Formula	Space group	Theory	Result
Ti2VSe4	C2/m	r²SCAN	mean Bader charge (Ti) 1.57 e; mean Bader charge (V) 1.24 e; mean Bader charge (Se) -1.09 e
Ni8Ge2B3	Pmmn, No. 59	r²SCAN	mean Bader charge (Ni) 0.07 e; mean Bader charge (Ge) 0.06 e; mean Bader charge (B) -0.23 e
bismuthyl fluoride	R-3m, No. 166	r²SCAN	mean Bader charge (Bi) 2.08 e; mean Bader charge (O) -1.26 e; mean Bader charge (F) -0.81 e
C11H20N2O4	P-1, No. 2	r2SCAN+rVV10	mean Bader charge (C) 0.49 e; mean Bader charge (H) 0.06 e; mean Bader charge (O) -1.13 e; mean Bader charge (N) -1.07 e
CsKHgS2	Cmme, No. 67	r2SCAN+rVV10	mean Bader charge (Cs) 0.82 e; mean Bader charge (K) 0.78 e; mean Bader charge (Hg) 0.31 e; mean Bader charge (S) -0.96 e
LiMgGaF6	P4_2nm, No. 102	r²SCAN	mean Bader charge (Li) 0.92 e; mean Bader charge (Mg) 1.80 e; mean Bader charge (Ga) 2.21 e; mean Bader charge (F) -0.82 e
Ba5CaTe6	C2/m	r2SCAN+rVV10	mean Bader charge (Ba) 1.41 e; mean Bader charge (Ca) 1.51 e; mean Bader charge (Te) -1.42 e
KNF5	C2/m	r2SCAN+rVV10	mean Bader charge (K) 0.91 e; mean Bader charge (N) 0.91 e; mean Bader charge (F) -0.36 e